GGA-PBEsol predicts that Bi4AsO4I [C2/m] (-1.5% uniaxial strain along [001]) has an energy relative to the unstrained cell of 1.192 meV/atom and a uniaxial stress, positive in tension of -1.296 GPa. HSE06@PBE predicts that ordered Cd0.5Hg0.5S [P3m1] has a theoretical smallest direct gap of 1.143 eV.